Computed values

cluster of 4 tungsten atoms on the bare (001) face of C54 TiSi2, lowest form found, unreacted with the surface
functional: RPBE
remark: the same calculation in r2SCAN+rVV10 missed its lab check; rests on an intact structure that is metastable against reacting with the surface; the thin slab distorts; the surface is metastable, as it has a lower form
binding energy per atom relative to isolated adatoms (positive = bound): 1.28 eV
energy cost of splitting off one atom as an isolated adatom: 2.08 eV
E_f/atom, referenced to the bulk metal: 1.62 eV
per-atom atomisation energy of the adsorbed cluster into gas-phase atoms, leaving the clean slab: 6.03 eV
dissociation energy into adsorbed 2-atom and 2-atom clusters: 2.58 eV

Zn_2 on the α-cristobalite SiO2(101) surface, surface F concentration 4.9 nm⁻², lowest form found, unreacted with the surface
functional: DFT (PBEsol)
remark: the same calculation in r2SCAN+rVV10 missed its lab check
binding energy per atom relative to isolated adatoms (positive = bound): 0.06 eV
energy cost of splitting off one atom as an isolated adatom: 0.12 eV
E_f/atom, referenced to the bulk metal: 1.49 eV
per-atom atomisation energy of the adsorbed cluster into gas-phase atoms, leaving the clean slab: 0.09 eV

cluster of 2 Re atoms on a single layer of 1T-PtSe2, lowest form found, unreacted with the surface
functional: HSE06+D3(BJ)//r²SCAN+rVV10
remark: the same calculation in r2SCAN+rVV10 missed its lab check; rests on an intact structure that is metastable against reacting with the surface
binding energy per atom relative to isolated adatoms (positive = bound): 1.09 eV
energy cost of splitting off one atom as an isolated adatom: 2.19 eV
per-atom atomisation energy of the adsorbed cluster into gas-phase atoms, leaving the clean slab: 2.89 eV

a 3-atom Mo cluster on Si(100)-(2×1), with one H on each dimer atom, lowest form found, including any reaction with the surface
functional: rev-vdW-DF2
remark: the same calculation in r2SCAN+rVV10 missed its lab check; an atom lies within the surface; includes the cost of raising sunken adatoms to the surface; it reacts with the surface, and a lower structure may well be missing
binding energy per atom relative to isolated adatoms (positive = bound): 0.51 eV

a 4-atom Ni cluster on hydroxylated monoclinic HfO2(-111), with 2.3 terminal OH and 2.3 bridging OH per nm², lowest form found, unreacted with the surface
functional: DFT (PBEsol)
remark: the same calculation in r2SCAN+rVV10 missed its lab check
binding energy per atom relative to isolated adatoms (positive = bound): 0.21 eV
E_f/atom, referenced to the bulk metal: 1.82 eV
per-atom atomisation energy of the adsorbed cluster into gas-phase atoms, leaving the clean slab: 3.63 eV
dissociation energy into adsorbed 2-atom and 2-atom clusters: 2.02 eV

adsorbed niobium cluster of 2 atoms on the clean Ta-terminated θ-TaN(0001) surface, lowest form found, unreacted with the surface
functional: r²SCAN+rVV10
remark: this method missed its lab check; the program warned about an electronic state; the slab's magnetism may be an artefact
binding energy per atom relative to isolated adatoms (positive = bound): 0.25 eV
energy cost of splitting off one atom as an isolated adatom: 0.51 eV
E_f/atom, referenced to the bulk metal: 0.37 eV
per-atom atomisation energy of the adsorbed cluster into gas-phase atoms, leaving the clean slab: 6.39 eV

Sb_3 on Ru(0001)-(2×2)-O (0.25 ML, hcp sites), lowest form found, unreacted with the surface
functional: DFT (PBEsol)
remark: the same calculation in r2SCAN+rVV10 missed its lab check
binding energy per atom relative to isolated adatoms (positive = bound): -0.02 eV
per-atom atomisation energy of the adsorbed cluster into gas-phase atoms, leaving the clean slab: 4.37 eV

6-atom Ag cluster on bare CoSi2(111), ending in a Si-Co-Si trilayer, lowest form found, unreacted with the surface
functional: r²SCAN+rVV10
remark: this method missed its lab check
binding energy per atom relative to isolated adatoms (positive = bound): -0.30 eV
energy cost of splitting off one atom as an isolated adatom: -0.27 eV
E_f/atom, referenced to the bulk metal: 0.03 eV
per-atom atomisation energy of the adsorbed cluster into gas-phase atoms, leaving the clean slab: 3.14 eV
dissociation energy into adsorbed 4-atom and 2-atom clusters: 0.08 eV
dissociation energy into adsorbed 3-atom and 3-atom clusters: 0.24 eV

supported Re_2 cluster on Mo(110) with a half-monolayer (2×1) adlayer of O in 3-fold hollows, lowest form found, including any reaction with the surface
functional: r²SCAN+rVV10
remark: this method missed its lab check; it reacts with the surface, and a lower structure may well be missing
binding energy per atom relative to isolated adatoms (positive = bound): 1.17 eV
E_f/atom, referenced to the bulk metal: 2.02 eV
per-atom atomisation energy of the adsorbed cluster into gas-phase atoms, leaving the clean slab: 5.94 eV

a 6-atom Zn cluster on bare wurtzite ZnO(10-10), lowest form found, unreacted with the surface
functional: HSE06+D3(BJ)//r²SCAN+rVV10
remark: the same calculation in r2SCAN+rVV10 missed its lab check; a larger cell may hold a lower, longer shape
binding energy per atom relative to isolated adatoms (positive = bound): 0.09 eV
per-atom atomisation energy of the adsorbed cluster into gas-phase atoms, leaving the clean slab: 1.01 eV
dissociation energy into adsorbed 4-atom and 2-atom clusters: 0.62 eV